YAg<sub>3</sub>Sb<sub>2</sub> in No. 129 / r²SCAN+rVV10 / V/N: 21.8 Å³ per atom
CaMo<sub>3</sub>P in No. 164 / DFT-r2SCAN / magnetic moment: 0.00 μ_B/atom
α-rhodium(III) oxide / DFT-r2SCAN / D<sub>calc</sub>: 7.97 g/cm³ / energy above the convex hull of competing phases: 7 meV/atom / atomization energy per atom: 4.77 eV/atom [lab value: density 8.2 g/cm³ (rhombohedral)]
LaCr2As2 in I4/mmm / r²SCAN+rVV10 / magnetic moment: 0.00 μ_B/atom
Mn<sub>3</sub>Si<sub>2</sub>O<sub>10</sub> in No. 58 / r²SCAN+U / bulk elastic modulus: 275 GPa
P<sub>4</sub>O<sub>10</sub> (phosphorus pentoxide) in No. 146 / DFT-r2SCAN / magnetic moment: 0.00 μ_B/atom
Lu<sub>2</sub>MoFe<sub>3</sub> in No. 166 / DFT-r2SCAN / elastic shear modulus: 51 GPa / Young's modulus (Y): 134 GPa
Bi<sub>2</sub>GeTe<sub>4</sub> in No. 166 / r²SCAN+D4 / magnetic moment: 0.00 μ_B/atom
BaGeO<sub>2</sub> in No. 166 / DFT-r2SCAN / calculated band gap: 2.05 eV
Li<sub>2</sub>BeCl<sub>4</sub> in No. 121 / DFT-r2SCAN / E<sub>form</sub>: -1.90 eV/atom [lab value: Li2BeCl4 (phase not stated): formation enthalpy -1320 kJ/mol (298 K)]
Ti<sub>4</sub>Cu<sub>8</sub>Al<sub>3</sub>Sn in No. 221 / DFT-r2SCAN / D<sub>calc</sub>: 6.77 g/cm³ / energy above the convex hull of competing phases: 28 meV/atom / atomization energy per atom: 4.27 eV/atom / density of states at the Fermi energy: 0.49 per eV per atom
ordered MgTe<sub>0.8</sub>S<sub>0.2</sub> in No. 11 / DFT-HSE06 / calculated band gap: 2.01 eV